Q: What does r²SCAN give for AlPb$_{2}$NbO$_{6}$ in Pmm2?
A: The E$_{f}$ is -2.40 eV per atom.

Q: What does LDA give for KLaTi$_{2}$O$_{6}$ in Amm2?
A: The computed electronic band gap is 2.04 eV.

Q: What does GGA-PBE give for Al$_{2}$PBi in R$\bar{3}$m (+2.4% biaxial strain in the (0001) plane) (remark: doubtful: it includes the strain energy of another functional's geometry)?
A: The E$_{strained}$ − E$_{unstrained}$ is 2.194 meV atom⁻¹.

Task: estimate the PET-MAD-S 1.6 (machine-learned potential) result for ordered PtGe$_{0.25}$Si$_{0.75}$ in Pm.
Answer: E$_{f}$ -0.63 eV per atom

Q: What does HSE06@PBE give for antifluorite Li$_{2}$Te (-1.5% uniaxial strain along [001])?
A: The computed minimum direct band gap is 4.023 eV.

Q: What does MACE-MPA-0 (machine-learned potential) give for tetragonal Sr2HfNbO6 in P4/mmm, #123?
A: The compression modulus is 162 GPa.

Q: What does GGA-PBE give for ordered Si$_{0.5}$Ge$_{0.5}$ in Iba2 (+2.4% biaxial strain in the (001) plane)?
A: The density of states within about 0.2 eV of the Fermi energy is 0.122 states/eV per atom.

Task: estimate the GGA-PBEsol result for Co3Pd3In2Bi2 in Pmm2 (-1% biaxial strain in the (010) plane).
Answer: atomic volume 17.4 Å^3/atom

Q: What does GGA-PBEsol give for CaZnO$_{2}$ in P3m1?
A: The computed electronic band gap is 1.57 eV.

Q: What does PET-OMat-S (machine-learned potential) give for MnSnO$_{3}$ in R3c (-3% biaxial strain in the (0001) plane)?
A: The E$_{strained}$ − E$_{unstrained}$ is 20.64 meV atom⁻¹ and the half-trace of the in-plane stress tensor (compression negative) is -8.982 GPa.

Task: estimate the PBE+D3(BJ) result for Hf$_{2}$ZrSe$_{6}$ in P$\bar{3}$1m (at 6 GPa) (remark: without LO-TO splitting).
Answer: highest Γ-point phonon frequency 256 cm⁻¹

Task: estimate the GGA-PBE result for Cs$_{2}$Sn$_{4}$Cl$_{5}$Br$_{5}$ in Cm (+2.4% uniaxial strain along [100]).
Answer: atomic volume 36.6 Å^3/atom